Computed values

With PET-OMat-S (machine-learned potential), we obtain for NaLaW$_2$Se$_8$ (I$\bar{4}$) a softest optical mode frequency at q = 0 (negative if unstable) of 21.33 cm-1.
Calculations on SiGe$_7$ (P$\bar{4}$3m) (+1.6% (111) biaxial strain) with DFT (LDA) yield a softest optical mode frequency at q = 0 (negative if unstable) of 80.41 cm-1.